{"formula": "monoclinic NbWS4", "sg": "C2/m", "xc": "HSE06", "remark": "doubtful: it includes the strain energy of another functional's geometry", "heat of formation [eV atom⁻¹]": -0.80}
{"formula": "rhombohedral Cd5S2Te3", "sg": "R3m", "xc": "PBEsol", "heat of formation [eV atom⁻¹]": -0.44}